DFT results

[r2SCAN with HSE06 band edges] film of crystalline VWN₂ on a-Al₂O₃, with 7 O/nm² at the interface (remark: a learned potential made the glass; doubtful): barrier height Φ_Bp = 2.404 eV